optB86b-vdW on r2SCAN geometries gives substitutional silver on the nitrogen site in trigonal diniobium nitride in P-31m, trigonal (most stable of the symmetry-inequivalent sites) (remark: not checked against measurements) a dissolution energy of Ag with bulk Ag and N2 as reference states of 8.94 eV.

DFT-r2SCAN gives O in an interstitial position (O_i) in rhodium silicide in Pnma, orthorhombic (additional low-energy O_i geometry, neighbours Si ×1 and Rh ×3, nearest pristine-lattice Si site at 1.20 Å) a minimum O-Si distance of 1.64 Å and a minimum O-Rh distance of 2.08 Å.

rev-vdW-DF2 on r2SCAN+rVV10 geometries predicts that Ta adatom on a free-standing 1T-TiS2 monolayer with a nearest-neighbour S divacancy across the layer, one vacancy in the top and one in the bottom face (remark: the same calculation in r2SCAN+rVV10 missed its lab check; includes a lasting relaxation of the sheet; the empty opening is metastable) has a saddle-point energy for permeation relative to the free atom of -5.34 eV and an energy difference between the penetration transition state and an adatom on the pristine sheet, positive if the transition state is higher of 1.40 eV.

optB86b-vdW gives a 5-layer stack of WS2 in AbA BaB AcA CaC AcA stacking (registry given bottom first, anions in caps) (remark: not checked against measurements) a vacuum-aligned VBM (upper-side vacuum) of -5.354 eV and a vacuum-aligned CBM (top-side vacuum reference) of -4.260 eV.

DFT-r2SCAN gives an O atom (bonded to 3 In and 1 Ga; 3.04 Å from the defect) at interstitial H (charge -1; as H on metal; nearest metals In at 1.8 Å, Zn at 1.8 Å, In at 2.8 Å, Zn at 2.8 Å and Zn at 3.0 Å) in amorphous In-Ga-Zn oxide (In:Ga:Zn = 3:1:2) (remark: not checked against measurements; a learned potential made the glass; usually not the lowest form at this charge; includes a lasting rearrangement of the glass; without the cell's charged background, about 0.2 eV higher per unit of positive charge; with the core hole its sign may differ) an O 1s binding energy shift in the initial-state approximation, relative to the O mean in the pristine film of -0.20 eV and an initial-state O 1s core-level shift (CLS) from the same atom's binding energy in the pristine structure of 0.04 eV.

DFT-HSE06 predicts that the vacancy-vacancy pair (VAl–VO) in theta-alumina (lowest-energy configuration for each charge state) (remark: not checked against measurements) has a relaxation volume ΔV_rel of the -1 charge state, Fermi energy at the valence band edge of -2.3 Å^3, a trace of the relaxation volume tensor for q = -1, EF at the CBM of -9.6 Å^3, a slope of defect formation energy vs. (001) biaxial tensile strain, charge state -1, Fermi level at VBM of 189 meV/% and a formation energy change per unit tensile strain under [100] uniaxial stress, q = -1, EF at the valence band maximum of -16 meV/%.

LDA on r2SCAN+rVV10 geometries gives an antipolar Pbca ZrO2 (201) slab in vacuum (7 cation layers) (indices in the a, b, c = 10.1, 5.3, 5.1 Å setting, adsorbate-free) (remark: not checked against measurements) a γ_surf (mean of both faces) of 1.68 J/m², an energy difference E − Em (m: bulk monoclinic P21/c phase) of 589.8 meV per cation, an E(parent bulk) − E(monoclinic P21/c bulk) of 26.4 meV per cation and an absolute difference in E_vac between the top and bottom surfaces of 0.00 eV.

DFT-HSE06 predicts that an O vacancy near the interface of amorphous HfO2 on amorphous InGa3Zn2O8 (6.3 Å into the amorphous InGa3Zn2O8 from interface 1, at a site bonded to 2 Ga + 1 In) (remark: one site in one model; shallow levels aren't counted; a nearby site is lower; a lower state of another sort isn't counted; a lower structure may be missing) has a stable charge state q at EF = EV (amorphous InGa3Zn2O8) of 2 e and a stable defect charge for the Fermi level at the bottom of the conduction band of amorphous InGa3Zn2O8 of 0.00 e.